PBE predicts that AsOYZn [P4/nmm] has a volume of 17.6 Å³ per atom.